{"formula": "Hf2GaAl3", "sg": "#166", "case": "scandium-for-hafnium substitution, 1/8 substitution", "xc": "HSE12", "N(E) within ~0.4 eV of E_F [states/eV per atom]": 0.255}